{"formula": "MgCuP", "sg": "Pnma", "xc": "r2SCAN meta-GGA", "density [g/cm3]": 4.48, "signed distance to the hull of all other phases (positive above) [meV atom⁻¹]": -13, "E_coh [eV atom⁻¹]": 3.51}
{"formula": "MnCoRhGa", "sg": "F-43m", "xc": "r2SCAN meta-GGA", "density [g/cm3]": 9.25, "E_coh [eV atom⁻¹]": 4.50, "DOS(E_F) [per eV per atom]": 0.27}
{"formula": "K2CuHgI5", "sg": "Fmm2", "xc": "DFT (PBEsol)", "density [g/cm3]": 4.36}
{"formula": "CeIrPt2Si2", "sg": "Cmmm", "xc": "DFT (PBE)", "density [g/cm3]": 12.46, "signed distance to the hull of all other phases (positive above) [meV atom⁻¹]": 159, "E_coh [eV atom⁻¹]": 6.16, "DOS(E_F) [per eV per atom]": 1.97}
{"formula": "Rb2AgVSe4", "sg": "Fddd", "xc": "DFT (PBE)", "density [g/cm3]": 4.09, "signed distance to the hull of all other phases (positive above) [meV atom⁻¹]": -74, "E_coh [eV atom⁻¹]": 3.37}
{"formula": "Hf2CBr2", "sg": "R-3m", "xc": "r2SCAN+rVV10", "density [g/cm3]": 9.01, "E_coh [eV atom⁻¹]": 6.20, "DOS(E_F) [per eV per atom]": 0.19}
{"formula": "AlNbMoO7", "sg": "R3", "xc": "r2SCAN meta-GGA", "density [g/cm3]": 2.83, "signed distance to the hull of all other phases (positive above) [meV atom⁻¹]": 34, "E_coh [eV atom⁻¹]": 6.21}
{"formula": "Mg2IrH5", "sg": "P4/nmm", "xc": "r2SCAN meta-GGA", "density [g/cm3]": 5.63, "signed distance to the hull of all other phases (positive above) [meV atom⁻¹]": -22, "E_coh [eV atom⁻¹]": 3.21}
{"formula": "Mg3ScN3", "sg": "R-3", "xc": "r2SCAN meta-GGA", "density [g/cm3]": 3.11, "signed distance to the hull of all other phases (positive above) [meV atom⁻¹]": 207, "E_coh [eV atom⁻¹]": 4.44}
{"formula": "CsRbNb2O6", "sg": "Amm2", "xc": "r2SCAN+rVV10", "density [g/cm3]": 5.75, "signed distance to the hull of all other phases (positive above) [meV atom⁻¹]": 73, "E_coh [eV atom⁻¹]": 5.92}
{"formula": "Ta3Os", "sg": "I4/mmm", "xc": "DFT (PBE)", "density [g/cm3]": 17.88, "E_coh [eV atom⁻¹]": 8.47, "DOS(E_F) [per eV per atom]": 0.43}
{"formula": "CoTaTe", "sg": "P4/nmm", "xc": "r2SCAN+rVV10", "density [g/cm3]": 10.26, "signed distance to the hull of all other phases (positive above) [meV atom⁻¹]": 373, "E_coh [eV atom⁻¹]": 5.23, "DOS(E_F) [per eV per atom]": 0.71}
{"formula": "YFe2Si2", "sg": "I4/mmm", "case": "without spin polarization", "xc": "r2SCAN meta-GGA", "density [g/cm3]": 5.78, "E_coh [eV atom⁻¹]": 5.05, "DOS(E_F) [per eV per atom]": 0.70}
{"formula": "CsAgF5", "sg": "Cmmm", "xc": "r2SCAN meta-GGA", "density [g/cm3]": 4.43, "signed distance to the hull of all other phases (positive above) [meV atom⁻¹]": 32, "E_coh [eV atom⁻¹]": 2.80, "DOS(E_F) [per eV per atom]": 0.08}
{"formula": "Fe2IrTcO8", "sg": "P2", "xc": "r2SCAN meta-GGA", "density [g/cm3]": 7.07, "signed distance to the hull of all other phases (positive above) [meV atom⁻¹]": 40, "E_coh [eV atom⁻¹]": 5.19, "DOS(E_F) [per eV per atom]": 0.17}
{"formula": "FeO", "sg": "P2", "experiment": "FeO (wüstite, Fm-3m): density 5.7 g/cm³", "xc": "r2SCAN+U", "density [g/cm3]": 5.79}